| compound | case | theory | remark | shortest bond length Ge-Si [Å] | longest bond length Ge-Si [Å] | bond length Ge-Si (to the adsorbate) [Å] |
|---|---|---|---|---|---|---|
| pristine Si₀.₅Ge₀.₅(100) with buckled dimers in a p(2×2) arrangement | surface Ge atom (bonded to 3 Si, and to Si of the adsorbate; 0.4 Å below the adsorbate-free surface's top heavy atom) beside reacted SiH2Cl2 (split into ClH2Si (on Ge) and Cl (on Si)), coverage 0.82 per nm² | r²SCAN+rVV10 | one random arrangement of the alloy; other products may be lower | 2.41 | 2.45 | 2.37 |